Computed values

| compound | space group | system | method | result |
|---|---|---|---|---|
| Tl2CdTh | P4/mmm | - | r²SCAN | volume 26.9 Å³ per atom |
| VNbB4 | Immm | - | r²SCAN | magnetic moment 0.00 μB per atom |
| Ag2CsPS4 | C2 | - | HSE06 | calculated least direct gap 2.89 eV |
| Tc2FeO4 | Imm2 | - | r²SCAN | calculated band gap 0.15 eV |
| CaAl2S4 | Pc | - | r2SCAN+rVV10 | density 2.26 g/cm³; energy above competing phases 75 meV/atom; cohesive energy 4.71 eV/atom |
| Mn2Rb3O8 | R-3m | - | r²SCAN | magnetic moment 0.08 μB per atom |
| CaPd2O4 | Cmcm | no spin | PBE | formation energy -1.08 eV per atom |
| ThSCl2 | Pnma | - | r2SCAN+D4 | magnetic moment 0.00 μB per atom |